First-principles data

compound & symmetry & case & method & remark & computed band gap [eV] & experimental value \\
\hline
CaAg2GaS4 (100) surface & I-42m, No. 121 & 13.6 Å thick & HISS & - & 0.00 & - \\
YPt2Cu (100) surface & I4/mmm, No. 139 & 10.2 Å thick & HSE03 & - & 0.00 & - \\
Sr3Au2Sn2Pb2 & Cm, No. 8 & - & r2SCAN & - & 0.00 & - \\
MgCdZnSe3 (010) surface & Imm2, No. 44 & 6.2 Å thick & r2SCAN+D3(BJ) & - & 2.29 & - \\
YCoRuGe2 & I-4m2, No. 119 & - & PBEsol+DMFT & - & 0.00 & - \\
MnNi5 (010) surface & Cmmm, No. 65 & 20.9 Å thick & LDA & - & 0.00 & - \\
CoPdSb2 (10-10) surface & P-3m1, No. 164 & 10.3 Å thick & HSE06 & - & 0.00 & - \\
SrCuNiF6 & C2 & (100) surface, 10.8 Å film & r2SCAN+rVV10 & - & 1.23 & - \\
MnPt4Pd3 & I4/mmm, No. 139 & - & vdW-DF2 & - & 0.00 & - \\
CdBiO3 & R3, No. 146 & - & TM & - & 0.93 & - \\
Cs2CuNiAs2 & P1, No. 1 & - & HISS & - & 0.00 & - \\
Fe3SnGe & - & (10-11)-oriented film, with a thickness of about 8 Å, orientation given in the ordered crystal's own axes & HSE06 & - & 0.00 & - \\
yttrium tetraboride & P4/mbm, No. 127 & - & HSE12s & - & 0.00 & band gap 0 eV (tetragonal, a metal, no gap) \\
ordered Ta0.5Nb0.5Mo (100) surface & Cmm2, No. 35 & 9.5 Å thick & PBEsol & - & 0.00 & - \\
Rb2NbF2Br4 (110) surface & C2/m, No. 12 & 11.9 Å thick & PBEsol & doubtful: a missing or small moment may come from starting with too little spin, or none & 0.00 & - \\
Pb4SnTe5 & I4/mmm, No. 139 & - & HSE03 & - & 0.79 & Pb0.8Sn0.2Te (alloy, Fm-3m): band gap 0.21 eV (300 K, p-type, electrolyte contact, near-surface region, capacitance-voltage extrapolation) \\
MnSn4Te5 & I4, No. 79 & - & r2SCAN & - & 0.00 & - \\
LiVSi2O6 & C2/c & (001) surface, 9.9 Å film & PBEsol & - & 0.00 & - \\
Zr2TiSe6 & C2/m & - & HSE06+D3 & - & 0.63 & - \\
Mg2FeGa3 (010) surface & Cmcm, No. 63 & 8.5 Å thick & PBEsol & - & 0.00 & - \\
Cd4ZnS5 & - & (010) film, about 10 Å thick ({110} on the underlying cubic axes), with Te for the outermost S & HSEsol & - & 1.58 & - \\
In2TiSe3 & P2_1/m, No. 11 & - & PBEsol & - & 0.00 & - \\
Pd2Al (001) surface & Pnma, No. 62 & 11.7 Å thick & HSE06 & - & 0.00 & - \\
BeTl2SiTe4 (100) surface & I-42m, No. 121 & 12.5 Å thick & HISS+SOC & - & 0.77 & - \\